{"formula": "amorphous InGaZnO4", "case": "In atom (bonded to 6 O; 2.49 Å from the defect) at interstitial H (charge -1; as H on metal; nearest metals Ga at 1.6 Å, In at 2.5 Å, In at 2.8 Å, In at 3.1 Å and Ga at 3.2 Å)", "xc": "LAK on r2SCAN geometries", "remark": "such values missed their lab check, which had only other elements; a learned potential made the glass; usually not the lowest form at this charge", "C_Q(¹¹⁵In) [MHz]": -208}